At the optPBE-vdW level, NaLi2N9 (C2/m) shows an average electron effective mass of 1.45 m_e.

According to DFT (PBEsol), AuIrY2C (P4/mmm) (remark: without LO-TO splitting) has a highest optical phonon frequency at Γ of 869 1/cm.